AgScZrSe4 (silver scandium zirconium selenide) [Imma, #74], temperature: 300 K / r2SCAN+rVV10 / intragrain lattice thermal conductivity along a for a grain size of 100 nm 1.4 W m-1 K-1 / intragrain lattice thermal conductivity along b for a grain size of 100 nm 1.3 W m-1 K-1 / c-axis κph within one 100 nm crystallite 1.1 W m-1 K-1
SrTi(PO4)2 [C2/c], at 300 K / r²SCAN / intragrain lattice thermal conductivity along a for a grain size of 100 nm 1.6 W m-1 K-1 / intragrain lattice thermal conductivity along b for a grain size of 100 nm 2.9 W m-1 K-1 / c-axis κph within one 100 nm crystallite 2.1 W m-1 K-1
GeSe [R-3m, #166], temperature: 600 K / r2SCAN+rVV10 / intragrain lattice thermal conductivity along a for a grain size of 100 nm 3.0 W m-1 K-1 / intragrain lattice thermal conductivity along b for a grain size of 100 nm 3.0 W m-1 K-1 / c-axis κph within one 100 nm crystallite 0.35 W m-1 K-1
SiTe [Cmc21], at 600 K / r2SCAN+rVV10 / intragrain lattice thermal conductivity along a for a grain size of 100 nm 4.3 W m-1 K-1 / intragrain lattice thermal conductivity along b for a grain size of 100 nm 0.44 W m-1 K-1 / c-axis κph within one 100 nm crystallite 5.4 W m-1 K-1
SrMgSi (strontium magnesium silicide) [Pnma, #62], temperature: 300 K / r²SCAN / intragrain lattice thermal conductivity along a for a grain size of 100 nm 2.3 W m-1 K-1 / intragrain lattice thermal conductivity along b for a grain size of 100 nm 2.9 W m-1 K-1 / c-axis κph within one 100 nm crystallite 2.0 W m-1 K-1
Y3InO6 (yttrium indium oxide) [R-3, #148], temperature: 600 K / r²SCAN / intragrain lattice thermal conductivity along a for a grain size of 100 nm 4.2 W m-1 K-1 / intragrain lattice thermal conductivity along b for a grain size of 100 nm 4.2 W m-1 K-1 / c-axis κph within one 100 nm crystallite 3.7 W m-1 K-1
ZnBeS2 (zinc beryllium sulfide) [Pna21, #33], temperature: 300 K / r²SCAN / intragrain lattice thermal conductivity along a for a grain size of 100 nm 5.4 W m-1 K-1 / intragrain lattice thermal conductivity along b for a grain size of 100 nm 5.8 W m-1 K-1 / c-axis κph within one 100 nm crystallite 5.9 W m-1 K-1
RuSbAs [Pmn21, #31], temperature: 300 K / r²SCAN / intragrain lattice thermal conductivity along a for a grain size of 100 nm 17 W m-1 K-1 / intragrain lattice thermal conductivity along b for a grain size of 100 nm 12 W m-1 K-1 / c-axis κph within one 100 nm crystallite 13 W m-1 K-1
orthoferrite FeYO3, temperature: 600 K / r2SCAN+U / intragrain lattice thermal conductivity along a for a grain size of 100 nm 2.5 W m-1 K-1 / intragrain lattice thermal conductivity along b for a grain size of 100 nm 2.6 W m-1 K-1 / c-axis κph within one 100 nm crystallite 2.6 W m-1 K-1
Rb6O2Se [P31m, #157], temperature: 300 K / r2SCAN+rVV10 / intragrain lattice thermal conductivity along a for a grain size of 100 nm 0.74 W m-1 K-1 / intragrain lattice thermal conductivity along b for a grain size of 100 nm 0.74 W m-1 K-1 / c-axis κph within one 100 nm crystallite 0.36 W m-1 K-1
SnSr2SbAs [P21/m, #11], temperature: 300 K / r2SCAN+rVV10 / intragrain lattice thermal conductivity along a for a grain size of 100 nm 0.98 W m-1 K-1 / intragrain lattice thermal conductivity along b for a grain size of 100 nm 1.8 W m-1 K-1 / c-axis κph within one 100 nm crystallite 1.0 W m-1 K-1
Zn2MnP2O8 [P21/c, #14], temperature: 300 K / r2SCAN+U / intragrain lattice thermal conductivity along a for a grain size of 100 nm 2.0 W m-1 K-1 / intragrain lattice thermal conductivity along b for a grain size of 100 nm 1.4 W m-1 K-1 / c-axis κph within one 100 nm crystallite 1.9 W m-1 K-1
HfGeS4 [Cmc21, #36], temperature: 600 K / r2SCAN+rVV10 / intragrain lattice thermal conductivity along a for a grain size of 100 nm 8.1 W m-1 K-1 / intragrain lattice thermal conductivity along b for a grain size of 100 nm 0.45 W m-1 K-1 / c-axis κph within one 100 nm crystallite 1.6 W m-1 K-1
NiGeF6 [R-3, #148], temperature: 600 K / r2SCAN+U / intragrain lattice thermal conductivity along a for a grain size of 100 nm 3.2 W m-1 K-1 / intragrain lattice thermal conductivity along b for a grain size of 100 nm 3.2 W m-1 K-1 / c-axis κph within one 100 nm crystallite 4.3 W m-1 K-1
Gd3FeAlS7 (gadolinium iron aluminum sulfide) [P63, #173], temperature: 300 K / r²SCAN / intragrain lattice thermal conductivity along a for a grain size of 100 nm 0.53 W m-1 K-1 / intragrain lattice thermal conductivity along b for a grain size of 100 nm 0.53 W m-1 K-1 / c-axis κph within one 100 nm crystallite 0.81 W m-1 K-1
Al2CS [P-4m2, #115], temperature: 300 K / r²SCAN / intragrain lattice thermal conductivity along a for a grain size of 100 nm 46 W m-1 K-1 / intragrain lattice thermal conductivity along b for a grain size of 100 nm 46 W m-1 K-1 / c-axis κph within one 100 nm crystallite 29 W m-1 K-1
BeAs2 (beryllium arsenide) [P21/c, #14], temperature: 600 K / r²SCAN / intragrain lattice thermal conductivity along a for a grain size of 100 nm 4.9 W m-1 K-1 / intragrain lattice thermal conductivity along b for a grain size of 100 nm 6.5 W m-1 K-1 / c-axis κph within one 100 nm crystallite 11 W m-1 K-1
columbite-type V2ZnO6, temperature: 300 K / r²SCAN / intragrain lattice thermal conductivity along a for a grain size of 100 nm 2.3 W m-1 K-1 / intragrain lattice thermal conductivity along b for a grain size of 100 nm 2.0 W m-1 K-1 / c-axis κph within one 100 nm crystallite 3.8 W m-1 K-1
MgFeInO4 (magnesium iron indium oxide) [Imma, #74], temperature: 300 K / r2SCAN+U / intragrain lattice thermal conductivity along a for a grain size of 100 nm 8.6 W m-1 K-1 / intragrain lattice thermal conductivity along b for a grain size of 100 nm 9.5 W m-1 K-1 / c-axis κph within one 100 nm crystallite 7.6 W m-1 K-1
RbAuTe [Pmma], at 300 K / r2SCAN+rVV10 / intragrain lattice thermal conductivity along a for a grain size of 100 nm 0.90 W m-1 K-1 / intragrain lattice thermal conductivity along b for a grain size of 100 nm 0.29 W m-1 K-1 / c-axis κph within one 100 nm crystallite 0.37 W m-1 K-1
SrNi2F6 [P-31m], at 300 K / r2SCAN+U / intragrain lattice thermal conductivity along a for a grain size of 100 nm 3.5 W m-1 K-1 / intragrain lattice thermal conductivity along b for a grain size of 100 nm 3.5 W m-1 K-1 / c-axis κph within one 100 nm crystallite 2.8 W m-1 K-1
zircon-type ScAsO4, temperature: 300 K / r²SCAN / intragrain lattice thermal conductivity along a for a grain size of 100 nm 6.8 W m-1 K-1 / intragrain lattice thermal conductivity along b for a grain size of 100 nm 6.8 W m-1 K-1 / c-axis κph within one 100 nm crystallite 8.2 W m-1 K-1
CaMnRuO6 (calcium manganese ruthenium oxide) [P312, #149], temperature: 600 K / r2SCAN+U (remark: metallic, and in good metals electrons carry most of the heat; the lattice part leaves out scattering by electrons, so may be too high) / intragrain lattice thermal conductivity along a for a grain size of 100 nm 2.8 W m-1 K-1 / intragrain lattice thermal conductivity along b for a grain size of 100 nm 2.8 W m-1 K-1 / c-axis κph within one 100 nm crystallite 1.4 W m-1 K-1
KSbO3 [R-3, #148], temperature: 600 K / r²SCAN / intragrain lattice thermal conductivity along a for a grain size of 100 nm 3.2 W m-1 K-1 / intragrain lattice thermal conductivity along b for a grain size of 100 nm 3.2 W m-1 K-1 / c-axis κph within one 100 nm crystallite 1.1 W m-1 K-1
LaMnO4 [I41/amd], at 300 K / r2SCAN+U / intragrain lattice thermal conductivity along a for a grain size of 100 nm 4.9 W m-1 K-1 / intragrain lattice thermal conductivity along b for a grain size of 100 nm 4.9 W m-1 K-1 / c-axis κph within one 100 nm crystallite 6.8 W m-1 K-1
AgMn3O8 (silver manganese oxide) [C2/m, #12], temperature: 300 K / r2SCAN+U / intragrain lattice thermal conductivity along a for a grain size of 100 nm 3.0 W m-1 K-1 / intragrain lattice thermal conductivity along b for a grain size of 100 nm 4.3 W m-1 K-1 / c-axis κph within one 100 nm crystallite 2.5 W m-1 K-1
α-PbO2-type SnO2, temperature: 600 K / r²SCAN / intragrain lattice thermal conductivity along a for a grain size of 100 nm 8.1 W m-1 K-1 / intragrain lattice thermal conductivity along b for a grain size of 100 nm 7.1 W m-1 K-1 / c-axis κph within one 100 nm crystallite 9.1 W m-1 K-1
Sn2Mg2As3P [C2, #5], temperature: 600 K / r2SCAN+rVV10 / intragrain lattice thermal conductivity along a for a grain size of 100 nm 2.9 W m-1 K-1 / intragrain lattice thermal conductivity along b for a grain size of 100 nm 2.7 W m-1 K-1 / c-axis κph within one 100 nm crystallite 2.7 W m-1 K-1
B8 BaO, temperature: 300 K / r²SCAN / intragrain lattice thermal conductivity along a for a grain size of 100 nm 3.5 W m-1 K-1 / intragrain lattice thermal conductivity along b for a grain size of 100 nm 3.5 W m-1 K-1 / c-axis κph within one 100 nm crystallite 4.1 W m-1 K-1
Sr6FeIr2O12 (strontium iron iridium oxide) [C2/m, #12], temperature: 300 K / r2SCAN+U (remark: metallic, and in good metals electrons carry most of the heat; the lattice part leaves out scattering by electrons, so may be too high) / intragrain lattice thermal conductivity along a for a grain size of 100 nm 1.9 W m-1 K-1 / intragrain lattice thermal conductivity along b for a grain size of 100 nm 2.6 W m-1 K-1 / c-axis κph within one 100 nm crystallite 2.0 W m-1 K-1
MnBaO2Se [Cmcm, #63], temperature: 300 K / r²SCAN / intragrain lattice thermal conductivity along a for a grain size of 100 nm 4.4 W m-1 K-1 / intragrain lattice thermal conductivity along b for a grain size of 100 nm 1.6 W m-1 K-1 / c-axis κph within one 100 nm crystallite 14 W m-1 K-1
TlCrP2O7 [P21/c], at 600 K / r2SCAN+U / intragrain lattice thermal conductivity along a for a grain size of 100 nm 0.97 W m-1 K-1 / intragrain lattice thermal conductivity along b for a grain size of 100 nm 0.97 W m-1 K-1 / c-axis κph within one 100 nm crystallite 1.2 W m-1 K-1